| Compound | Method | Remark | Result |
|---|---|---|---|
| KTaO3/CaHfO3 heterojunction, strained to KTaO3 (001) | a dielectric-dependent hybrid+SOC | this method failed a lab check: barrier for electrons | CBO (CaHfO3 relative to KTaO3) 2.660 eV |
| In0.0625Al0.9375As0.3125Sb0.6875/In0.5625Al0.375Ga0.0625As heterojunction, strained to GaAs0.1875Sb0.8125 (001) | HSE06+SOC | - | CBO (In0.5625Al0.375Ga0.0625As relative to In0.0625Al0.9375As0.3125Sb0.6875) -0.815 eV; VBO (In0.0625Al0.9375As0.3125Sb0.6875 relative to In0.5625Al0.375Ga0.0625As) 0.249 eV; calculated bandgap of In0.0625Al0.9375As0.3125Sb0.6875 1.509 eV; calculated bandgap of In0.5625Al0.375Ga0.0625As 0.943 eV |